The (001) surface of rutile-type ZrO2 [P42/mnm] (8.1 Å film) was studied in GGA-PBEsol, where its mean nearest-neighbour distance equals 2.004 angstrom, its distance between the top and bottom atomic planes of the slab equals 6.420 angstrom and its minimum interatomic distance equals 1.951 angstrom.
A neutral Se-on-S antisite in ordered CdS0.25Se0.75 [Cm, No. 8] (32-atom cell, from the pure elements) was studied in r²SCAN (remark: doubtful: it includes the strain energy of another functional's geometry), where its formation energy E_f equals 0.17 eV.
The (100) surface of LaSbTe [P4/nmm] (8.8 Å film) was studied in GGA-PBEsol (remark: doubtful: it includes the strain energy of another functional's geometry), where its specific surface energy equals 0.79 J/m².
Within Stillinger-Weber (force field), a (010) slab of Cd2 Hg3 S3 Te3 Zn1 [Cm, No. 8] (6.5 Å film) is found to have a specific surface energy of 0.59 J/m².